AgRu(112̄0) slab (space group #187), 5.4 Å thin film | RPBE | vacuum work function: 4.38 eV
Hf₃SnGe₂Si₂O₁₆ (space group #1) | DFT (PBEsol) | atomic volume: 21.8 Å³ per atom
Ca₂N (calcium subnitride), slab model of the (112̄0) surface, around 9 angstroms thick, outermost calcium swapped out for strontium | DFT (PBE) | vacuum work function: 2.01 eV
FeNi₂(110) slab (space group #47), 8.1 Å thin film | DFT (PBEsol) | ⟨dNN⟩: 2.423 Å | z_max − z_min of the slab's atomic positions: 6.044 Å | shortest interatomic contact: 2.407 Å
LaLuO3 (space group P3m1), (11-20) surface, 3.8 Å film | DFT (PBE) | VBM depth below vacuum: 4.57 eV
Sr₂TiNbO₆(100) slab (space group #87), 5.6 Å thin film | DFT (PBE) | density of states within about 0.2 eV of the Fermi energy: 0.437 states/eV per atom
ordered CdS₀.₅Se₀.₅(112̄0) slab (space group #156), 8.4 Å thin film | SCAN | VBM depth below vacuum: 6.24 eV
Cr₃TaCN₃(112̄0) slab (space group #156), 6.9 Å thin film | DFT (r2SCAN) (remark: doubtful) | specific surface energy: 2.44 J m-2
Ru₂CoNiAl₄ (space group #166) | DFT (PBEsol) | density of states within about 0.4 eV of the Fermi energy: 0.257 states/eV per atom
BiPO₄ (bismuth orthophosphate) (space group #63), (001)-oriented surface, 10.8 Å thin film | HSE06@PBE | theoretical VBM–CBM gap: 5.41 eV [lab value: bulk BiPO4 (phase not stated): optical gap 4.2 eV (Tauc-type extrapolation, hydrothermal powder, UV-Vis diffuse reflectance)]
YRu2P2 (space group I4/mmm), (100) surface, 8.0 Å film | DFT (PBEsol) | density of states within about 0.2 eV of the Fermi energy: 0.566 states/eV per atom
CsSc₃Au₂Te₆(110) slab (space group #12), 8.0 Å thin film | optB88-vdW (remark: doubtful: it includes the strain energy of another functional's geometry) | specific surface energy: 0.44 J m-2
Ni2GeSi (space group Pmc21), (010) surface, 11.2 Å film | DFT (PBEsol) | vacuum work function: 4.47 eV
anatase-type zirconium oxide(110) slab (space group #141), 5.7 Å thin film | PW91 | conduction band minimum below the vacuum level: 2.87 eV [lab value: ZrO2 (phase not stated): electron affinity 2.5 eV]
ordered CuGa₀.₅Al₀.₅O₂ (space group #164), Cd_Ga center, substituted fraction x = 1/4 | DFT (r2SCAN) | net spin magnetic moment per cell: 1 Bohr magnetons | maximum local spin moment: 0.109 Bohr magnetons
TaGeSi(0001) slab (space group #153), 4.4 Å thin film | DFT (PBEsol) | vacuum work function: 4.34 eV